Computed values

Task: estimate the r2SCAN meta-GGA result for Al3C [R-3m].
Answer: density 2.90 g/cm³, energy above competing phases 119 meV/atom, cohesive energy 4.62 eV/atom and states at Fermi level 0.25 per eV per atom

Task: estimate the r2SCAN meta-GGA result for Li$_{5}$NbO$_{5}$ (lithium niobium oxide) [C2/m, monoclinic].
Answer: density 3.24 g/cm³, energy above competing phases 10 meV/atom and cohesive energy 5.05 eV/atom

Task: estimate the diffusion Monte Carlo on cohesion (with LDA's fixed nodes, against r²SCAN+rVV10) result for rock salt barium monotelluride [Fm$\bar{3}$m, cubic].
Answer: correction by diffusion Monte Carlo to the cohesive energy -0.20 eV per atom

Task: estimate the PBEsol+DMFT at 600 K result for Mg$_{4}$VO$_{5}$ (magnesium vanadium oxide) [C2/m, monoclinic] (double counting: following, bands: pbesol, kelvin: 600).
Answer: magnetic ions' share of the states at the poorer edge of the gap by DMFT, taken as 0 if there is no gap or a wide band sets it 79 %

Q: What does r2SCAN meta-GGA give for Mg$_{4}$In$_{2}$Ga$_{5}$ intermetallic [P2/m, monoclinic]?
A: The net magnetic moment is 0.0 μB/atom.

Task: estimate the r²SCAN with spin-orbit coupling in second variation result for Fe$_{2}$Ni$_{5}$Al intermetallic [I4/mmm, tetragonal].
Answer: orbital moment of the most magnetic atom in r2SCAN 0.039 μB

Q: What does r2SCAN meta-GGA give for Fe2MnGa [Immm]?
A: The density is 7.67 g/cm³, the energy above competing phases is 77 meV/atom, the cohesive energy is 3.91 eV/atom and the states at Fermi level is 0.60 per eV per atom.

Q: What does PBEsol+DMFT at 600 K with a fixed double counting give for Ta$_{4}$GaC$_{3}$ (tantalum gallium carbide) [P6$_{3}$/mmc, hexagonal]?
A: The magnetic ions' share of the states at the poorer edge of the gap by DMFT, taken as 0 if there is no gap or a wide band sets it is 0.00 %.